Task: estimate the rev-vdW-DF2 result for Al/Ru-terminated RuAl(110) with adsorbed CCHCCC.
Answer: smallest bond length between C of the adsorbate and Ru of the surface 1.87 Å, smallest bond length between C of the adsorbate and Al of the surface 2.15 Å, length of the longest C-C bond within the adsorbed species 1.42 Å and d_C–H of the adsorbed species 1.09 Å